Simulation summary

r²SCAN gives Zr2NbPt (space group P4/mmm) a CIELAB lightness of 83, an a* coordinate in CIELAB color space of -1, a CIELAB yellow-blue coordinate b* of 6 and a chroma (C*ab) of 6.